DFT results

[HSE06 on r²SCAN geometries] Ga-Zn-O in the amorphous phase (Ga:Zn at. ratio 1:5), Zn atom (neighbours O at 1.93, 1.99 and 2.01 Å; nearest metal Zn at 2.81 Å; 2.44 Å from the defect) at an O vacancy holding one H (charge 0; as H on metal; the missing O was bonded to 5 Zn; nearest metals Zn at 2.0 Å, Zn at 2.2 Å, Zn at 2.2 Å, Zn at 2.4 Å and Zn at 2.4 Å) (remark: not checked against measurements; a learned potential made the glass; it may ionize in a larger cell; the isotropic part lacks core polarization; this form is never the stable one in HSE06): ⁶⁷Zn Fermi contact coupling constant = 241 MHz, principal ⁶⁷Zn hyperfine coupling constant of smallest magnitude = 230 MHz, principal value of A(⁶⁷Zn) with the second-largest magnitude = 233 MHz, ⁶⁷Zn HFC tensor principal value of greatest magnitude = 259 MHz
[HSE06 on r²SCAN geometries] amorphous InGaZnO4, Zn atom (neighbours O at 1.96, 2.01 and 2.10 Å; nearest metal Ga at 2.71 Å; 1.61 Å from the defect) at an O vacancy (charge +1; the missing O was bonded to 1 In, 1 Ga and 2 Zn; nearest metals Zn at 1.6 Å, Ga at 1.9 Å, Zn at 2.3 Å, In at 3.0 Å and Ga at 3.2 Å) (remark: not checked against measurements; a learned potential made the glass; the structure isn't a minimum in HSE06; the isotropic part lacks core polarization; this form is never the stable one in HSE06): ⁶⁷Zn Fermi contact coupling constant = 275 MHz, principal ⁶⁷Zn hyperfine coupling constant of smallest magnitude = 265 MHz, principal value of A(⁶⁷Zn) with the second-largest magnitude = 267 MHz, ⁶⁷Zn HFC tensor principal value of greatest magnitude = 293 MHz
[r2SCAN] In-Zn-O in the amorphous phase (In:Zn at. ratio 1:3), Zn atom (neighbours O at 1.90, 1.96 and 1.97 Å; nearest metal Zn at 2.73 Å; 3.1 Å from the defect) at an O vacancy holding one H (charge 0; as H on metal; the missing O was bonded to 2 In and 2 Zn; nearest metals Zn at 2.0 Å, In at 2.1 Å, In at 2.4 Å, Zn at 3.0 Å and Zn at 3.1 Å) (remark: not checked against measurements; a learned potential made the glass; the isotropic part lacks core polarization; this form is never the stable one in HSE06): ⁶⁷Zn Fermi contact coupling constant = 21.5 MHz, principal ⁶⁷Zn hyperfine coupling constant of smallest magnitude = 10.8 MHz, principal value of A(⁶⁷Zn) with the second-largest magnitude = 18.1 MHz, ⁶⁷Zn HFC tensor principal value of greatest magnitude = 35.6 MHz
[r2SCAN] amorphous multicomponent oxide with In, Ga and Zn cations in a mole ratio of 1:1:2, Zn atom (neighbours O at 1.95, 1.96, 2.00 and 2.14 Å; H at 1.67 Å; nearest metal Zn at 2.82 Å; 1.67 Å from the defect) at interstitial H (charge 0; as H on metal; nearest metals Zn at 1.7 Å, In at 2.2 Å, Zn at 2.4 Å, Zn at 2.6 Å and Zn at 3.2 Å) (remark: a learned potential made the glass; the structure isn't a minimum in HSE06; the isotropic part lacks core polarization; this form is never the stable one in HSE06): ⁶⁷Zn Fermi contact coupling constant = -45.1 MHz, principal ⁶⁷Zn hyperfine coupling constant of smallest magnitude = -28.3 MHz, principal value of A(⁶⁷Zn) with the second-largest magnitude = -38.7 MHz, ⁶⁷Zn HFC tensor principal value of greatest magnitude = -68.4 MHz
[HSE06 on r²SCAN geometries] amorphous In-Zn oxide (In:Zn = 2:1), Zn atom (neighbours O at 1.86, 1.98, 2.03 and 2.15 Å; H at 1.75 Å; nearest metal Zn at 3.04 Å; 1.75 Å from the defect) at interstitial H (charge 0; as H on metal; nearest metals Zn at 1.7 Å, In at 2.1 Å, Zn at 3.0 Å, Zn at 3.3 Å and In at 3.4 Å) (remark: a learned potential made the glass; the structure isn't a minimum in HSE06; the isotropic part lacks core polarization; this form is never the stable one in HSE06): ⁶⁷Zn Fermi contact coupling constant = -82.0 MHz, principal ⁶⁷Zn hyperfine coupling constant of smallest magnitude = -68.0 MHz, principal value of A(⁶⁷Zn) with the second-largest magnitude = -76.0 MHz, ⁶⁷Zn HFC tensor principal value of greatest magnitude = -101 MHz
[HSE06 on r²SCAN geometries] amorphous In-Ga-Zn oxide (In:Ga:Zn = 1:3:6), Zn atom (neighbours O at 1.93, 2.00, 2.15 and 2.17 Å; H at 1.73 Å; nearest metal Ga at 2.74 Å; 1.73 Å from the defect) at an O vacancy holding one H (charge 0; as H on metal; the missing O was bonded to 2 Ga and 1 Zn; nearest metals Ga at 1.8 Å, Zn at 2.0 Å, Ga at 2.4 Å, Zn at 2.5 Å and Zn at 3.1 Å) (remark: not checked against measurements; a learned potential made the glass; it may ionize in a larger cell; the isotropic part lacks core polarization; this form is never the stable one in HSE06): ⁶⁷Zn Fermi contact coupling constant = 71.4 MHz, principal ⁶⁷Zn hyperfine coupling constant of smallest magnitude = 67.2 MHz, principal value of A(⁶⁷Zn) with the second-largest magnitude = 67.5 MHz, ⁶⁷Zn HFC tensor principal value of greatest magnitude = 79.6 MHz
[HSE06 on r²SCAN geometries] Ga-Zn-O in the amorphous phase (Ga:Zn at. ratio 1:2), Zn atom (neighbours O at 1.92, 1.97, 2.04 and 2.05 Å; nearest metal Zn at 2.87 Å; 4.65 Å from the defect) at an O vacancy (charge +1; the missing O was bonded to 2 Ga and 2 Zn; nearest metals Zn at 1.7 Å, Ga at 1.8 Å, Ga at 2.2 Å, Zn at 2.9 Å and Ga at 3.6 Å) (remark: not checked against measurements; a learned potential made the glass; the isotropic part lacks core polarization; this form is never the stable one in HSE06): ⁶⁷Zn Fermi contact coupling constant = 14.1 MHz, principal ⁶⁷Zn hyperfine coupling constant of smallest magnitude = 13.5 MHz, principal value of A(⁶⁷Zn) with the second-largest magnitude = 13.5 MHz, ⁶⁷Zn HFC tensor principal value of greatest magnitude = 15.3 MHz
[HSE06 on r²SCAN geometries] amorphous multicomponent oxide with In, Ga and Zn cations in a mole ratio of 1:1:4, Zn atom (neighbours O at 1.95, 1.97 and 2.01 Å; nearest metal Zn at 3.08 Å; 1.95 Å from the defect) with the most spin in its sphere at an O vacancy (charge +1; the missing O was bonded to 3 Zn; nearest metals Zn at 1.9 Å, Zn at 1.9 Å, Zn at 2.5 Å, Zn at 3.0 Å and Zn at 3.0 Å) (remark: not checked against measurements; a learned potential made the glass; it may ionize in a larger cell; the isotropic part lacks core polarization; this form is never the stable one in HSE06): ⁶⁷Zn Fermi contact coupling constant = 287 MHz, principal ⁶⁷Zn hyperfine coupling constant of smallest magnitude = 279 MHz, principal value of A(⁶⁷Zn) with the second-largest magnitude = 280 MHz, ⁶⁷Zn HFC tensor principal value of greatest magnitude = 303 MHz
[LAK on r²SCAN geometries] amorphous multicomponent oxide with In, Ga and Zn cations in a mole ratio of 1:4:1, Zn atom (neighbours O at 1.92, 1.94, 2.03 and 2.40 Å; nearest metal Ga at 2.94 Å; 2.0 Å from the defect) at an O vacancy (charge +1; the missing O was bonded to 1 In, 2 Ga and 1 Zn; nearest metals Ga at 1.7 Å, Zn at 2.0 Å, Ga at 2.3 Å, In at 2.4 Å and Ga at 3.5 Å) (remark: not checked against measurements; a learned potential made the glass; the isotropic part lacks core polarization; this form is never the stable one in HSE06): ⁶⁷Zn Fermi contact coupling constant = 64.0 MHz, principal ⁶⁷Zn hyperfine coupling constant of smallest magnitude = 55.3 MHz, principal value of A(⁶⁷Zn) with the second-largest magnitude = 56.3 MHz, ⁶⁷Zn HFC tensor principal value of greatest magnitude = 80.4 MHz
[LAK on r²SCAN geometries] amorphous In-Ga-Zn oxide (In:Ga:Zn = 1:2:1), Zn atom (neighbours O at 1.99, 2.05, 2.06 and 2.08 Å; H at 1.60 Å; nearest metal Ga at 2.79 Å; 1.6 Å from the defect) at interstitial H (charge 0; as H on metal; nearest metals Zn at 1.6 Å, Ga at 2.6 Å, Zn at 3.2 Å, Ga at 3.4 Å and In at 3.4 Å) (remark: a learned potential made the glass; the structure isn't a minimum in HSE06; the isotropic part lacks core polarization; this form is never the stable one in HSE06): ⁶⁷Zn Fermi contact coupling constant = -47.3 MHz, principal ⁶⁷Zn hyperfine coupling constant of smallest magnitude = -24.5 MHz, principal value of A(⁶⁷Zn) with the second-largest magnitude = -41.6 MHz, ⁶⁷Zn HFC tensor principal value of greatest magnitude = -75.6 MHz
[HSE06 on r²SCAN geometries] Ga-Zn-O in the amorphous phase (Ga:Zn at. ratio 1:1), Zn atom (neighbours O at 1.92, 1.93 and 2.00 Å; H at 1.67 Å; nearest metal Zn at 2.69 Å; 1.67 Å from the defect) at interstitial H (charge 0; as H on metal; nearest metals Zn at 1.7 Å, Zn at 1.9 Å, Ga at 3.1 Å, Zn at 3.4 Å and Ga at 3.6 Å) (remark: a learned potential made the glass; the structure isn't a minimum in HSE06; the isotropic part lacks core polarization; this form is never the stable one in HSE06): ⁶⁷Zn Fermi contact coupling constant = 36.8 MHz, principal ⁶⁷Zn hyperfine coupling constant of smallest magnitude = 21.5 MHz, principal value of A(⁶⁷Zn) with the second-largest magnitude = 29.2 MHz, ⁶⁷Zn HFC tensor principal value of greatest magnitude = 59.8 MHz
[HSE06 on r²SCAN geometries] In-Zn-O in the amorphous phase (In:Zn at. ratio 1:1), Zn atom (neighbours O at 1.93, 1.95 and 1.97 Å; nearest metal Zn at 2.74 Å; 1.89 Å from the defect) at an O vacancy (charge +1; the missing O was bonded to 1 In and 2 Zn; nearest metals Zn at 1.7 Å, Zn at 1.9 Å, In at 2.1 Å, Zn at 3.4 Å and Zn at 3.5 Å) (remark: not checked against measurements; a learned potential made the glass; the isotropic part lacks core polarization; this form is never the stable one in HSE06): ⁶⁷Zn Fermi contact coupling constant = 112 MHz, principal ⁶⁷Zn hyperfine coupling constant of smallest magnitude = 105 MHz, principal value of A(⁶⁷Zn) with the second-largest magnitude = 105 MHz, ⁶⁷Zn HFC tensor principal value of greatest magnitude = 126 MHz
[r2SCAN] In-Zn-O in the amorphous phase (In:Zn at. ratio 1:2), Zn atom (neighbours O at 1.92, 1.96, 1.96 and 2.07 Å; H at 1.79 Å; nearest metal Zn at 2.93 Å; 1.79 Å from the defect) at interstitial H (charge 0; as H on metal; nearest metals Zn at 1.7 Å, Zn at 1.8 Å, In at 2.3 Å, In at 2.7 Å and Zn at 3.5 Å) (remark: a learned potential made the glass; the isotropic part lacks core polarization; this form is never the stable one in HSE06): ⁶⁷Zn Fermi contact coupling constant = -42.1 MHz, principal ⁶⁷Zn hyperfine coupling constant of smallest magnitude = -30.2 MHz, principal value of A(⁶⁷Zn) with the second-largest magnitude = -41.3 MHz, ⁶⁷Zn HFC tensor principal value of greatest magnitude = -54.7 MHz
[LAK on r²SCAN geometries] amorphous In-Ga-Zn oxide (In:Ga:Zn = 1:3:2), Zn atom (neighbours O at 1.90, 1.99, 2.03 and 2.09 Å; nearest metal Ga at 3.03 Å; 4.69 Å from the defect) at an O vacancy holding one H (charge 0; as H on metal; the missing O was bonded to 1 In, 1 Ga and 1 Zn; nearest metals Zn at 1.9 Å, In at 2.2 Å, Ga at 2.9 Å, Zn at 3.3 Å and Zn at 3.7 Å) (remark: not checked against measurements; a learned potential made the glass; the isotropic part lacks core polarization; this form is never the stable one in HSE06): ⁶⁷Zn Fermi contact coupling constant = 13.6 MHz, principal ⁶⁷Zn hyperfine coupling constant of smallest magnitude = 12.7 MHz, principal value of A(⁶⁷Zn) with the second-largest magnitude = 13.1 MHz, ⁶⁷Zn HFC tensor principal value of greatest magnitude = 15.2 MHz
[r2SCAN] amorphous multicomponent oxide with In, Ga and Zn cations in a mole ratio of 3:1:1, Zn atom (neighbours O at 1.98, 1.98 and 2.00 Å; H at 1.82 Å; nearest metal In at 3.11 Å; 1.82 Å from the defect) at an O vacancy holding two H (charge +1; as two H on metals; the missing O was bonded to 1 In and 3 Zn; nearest metals Zn at 2.0 Å, Zn at 2.1 Å, In at 2.2 Å, Zn at 2.8 Å and Zn at 3.3 Å) (remark: a learned potential made the glass; the structure isn't a minimum in HSE06; the isotropic part lacks core polarization; this form is never the stable one in HSE06): ⁶⁷Zn Fermi contact coupling constant = -18.7 MHz, principal ⁶⁷Zn hyperfine coupling constant of smallest magnitude = -6.4 MHz, principal value of A(⁶⁷Zn) with the second-largest magnitude = -21.8 MHz, ⁶⁷Zn HFC tensor principal value of greatest magnitude = -27.7 MHz
[r2SCAN] In-Zn-O in the amorphous phase (In:Zn at. ratio 1:5), Zn atom (neighbours O at 1.96, 1.98, 2.01 and 2.12 Å; H at 1.76 Å; nearest metal Zn at 2.68 Å; 1.76 Å from the defect) at interstitial H (charge 0; as H on metal; nearest metals Zn at 1.7 Å, Zn at 1.8 Å, Zn at 2.9 Å, Zn at 3.2 Å and Zn at 3.2 Å) (remark: a learned potential made the glass; the isotropic part lacks core polarization; this form is never the stable one in HSE06): ⁶⁷Zn Fermi contact coupling constant = -38.1 MHz, principal ⁶⁷Zn hyperfine coupling constant of smallest magnitude = -27.6 MHz, principal value of A(⁶⁷Zn) with the second-largest magnitude = -33.0 MHz, ⁶⁷Zn HFC tensor principal value of greatest magnitude = -53.6 MHz
[r2SCAN] In-Zn-O in the amorphous phase (In:Zn at. ratio 5:1), Zn atom (neighbours O at 1.94, 1.96 and 1.96 Å; nearest metal In at 2.77 Å; 2.12 Å from the defect) at an O vacancy (charge +1; the missing O was bonded to 2 In and 1 Zn; nearest metals In at 1.6 Å, Zn at 2.1 Å, In at 2.5 Å, In at 2.6 Å and Zn at 2.7 Å) (remark: not checked against measurements; a learned potential made the glass; it may ionize in a larger cell; the isotropic part lacks core polarization; this form is never the stable one in HSE06): ⁶⁷Zn Fermi contact coupling constant = 76.1 MHz, principal ⁶⁷Zn hyperfine coupling constant of smallest magnitude = 68.5 MHz, principal value of A(⁶⁷Zn) with the second-largest magnitude = 71.0 MHz, ⁶⁷Zn HFC tensor principal value of greatest magnitude = 88.8 MHz
[r2SCAN] amorphous multicomponent oxide with In, Ga and Zn cations in a mole ratio of 3:2:1, Zn atom (neighbours O at 1.94, 2.04, 2.10 and 2.10 Å; nearest metal Ga at 2.81 Å; 3.31 Å from the defect) at an O vacancy holding one H (charge 0; as H on metal; the missing O was bonded to 2 In and 1 Ga; nearest metals Ga at 1.9 Å, In at 2.0 Å, In at 2.3 Å, Ga at 3.3 Å and Zn at 3.4 Å) (remark: not checked against measurements; a learned potential made the glass; it may ionize in a larger cell; the isotropic part lacks core polarization; this form is never the stable one in HSE06): ⁶⁷Zn Fermi contact coupling constant = 55.1 MHz, principal ⁶⁷Zn hyperfine coupling constant of smallest magnitude = 49.0 MHz, principal value of A(⁶⁷Zn) with the second-largest magnitude = 50.5 MHz, ⁶⁷Zn HFC tensor principal value of greatest magnitude = 65.7 MHz
[r2SCAN] amorphous multicomponent oxide with In, Ga and Zn cations in a mole ratio of 4:2:3, Zn atom (neighbours O at 1.88, 1.90 and 1.98 Å; H at 1.75 Å; nearest metal Ga at 2.98 Å; 1.75 Å from the defect) at an O vacancy holding one H (charge 0; as H on metal; the missing O was bonded to 2 In and 1 Zn; nearest metals In at 1.8 Å, Zn at 2.0 Å, In at 2.2 Å, In at 3.5 Å and Ga at 3.5 Å) (remark: not checked against measurements; a learned potential made the glass; it may ionize in a larger cell; the isotropic part lacks core polarization; this form is never the stable one in HSE06): ⁶⁷Zn Fermi contact coupling constant = 20.1 MHz, principal ⁶⁷Zn hyperfine coupling constant of smallest magnitude = 12.2 MHz, principal value of A(⁶⁷Zn) with the second-largest magnitude = 14.5 MHz, ⁶⁷Zn HFC tensor principal value of greatest magnitude = 33.6 MHz
[LAK on r²SCAN geometries] amorphous multicomponent oxide with In, Ga and Zn cations in a mole ratio of 2:1:2, Zn atom (neighbours O at 1.93, 1.96 and 2.01 Å; nearest metal Zn at 2.81 Å; 1.47 Å from the defect) with the most spin in its sphere at an O vacancy (charge +1; the missing O was bonded to 1 In and 3 Zn; nearest metals Zn at 1.5 Å, Zn at 2.1 Å, In at 2.5 Å, Zn at 3.5 Å and Ga at 3.6 Å) (remark: not checked against measurements; a learned potential made the glass; it may ionize in a larger cell; the isotropic part lacks core polarization; this form is never the stable one in HSE06): ⁶⁷Zn Fermi contact coupling constant = 396 MHz, principal ⁶⁷Zn hyperfine coupling constant of smallest magnitude = 384 MHz, principal value of A(⁶⁷Zn) with the second-largest magnitude = 386 MHz, ⁶⁷Zn HFC tensor principal value of greatest magnitude = 419 MHz
[HSE06 on r²SCAN geometries] amorphous In-Ga-Zn oxide (In:Ga:Zn = 2:1:3), Zn atom (neighbours O at 1.92, 1.95, 2.01 and 2.10 Å; H at 1.74 Å; nearest metal Zn at 2.64 Å; 1.74 Å from the defect) at interstitial H (charge 0; as H on metal; nearest metals Zn at 1.6 Å, Zn at 1.7 Å, Zn at 1.9 Å, Zn at 3.2 Å and Zn at 3.2 Å) (remark: a learned potential made the glass; the structure isn't a minimum in HSE06; the isotropic part lacks core polarization; this form is never the stable one in HSE06): ⁶⁷Zn Fermi contact coupling constant = -55.4 MHz, principal ⁶⁷Zn hyperfine coupling constant of smallest magnitude = -47.7 MHz, principal value of A(⁶⁷Zn) with the second-largest magnitude = -48.9 MHz, ⁶⁷Zn HFC tensor principal value of greatest magnitude = -69.5 MHz